{"compound": "TaIrAl", "space_group": "P-62m", "system": "neutral Al-on-Ta antisite, 27-atom cell, from the pure elements", "method": "rev-vdW-DF2", "remark": "doubtful: it includes the strain energy of another functional's geometry", "defect formation enthalpy ΔH_f [eV]": -0.1}
{"compound": "SrAg2GaGe", "space_group": "I4mm, no. 107", "system": "(100)-oriented surface, t_film = 4.5 Å", "method": "HSE06", "work function φ [eV]": 3.6}
{"compound": "AgBi2O3F", "space_group": "P21/m", "system": "neutral Bi vacancy (next to 5 O), 28-atom cell, from the pure elements", "method": "r2SCAN", "defect formation enthalpy ΔH_f [eV]": 6.1}
{"compound": "W2Co3Cu3", "space_group": "R32, no. 155", "method": "r2SCAN", "mean atomic volume [Å³/atom]": 12}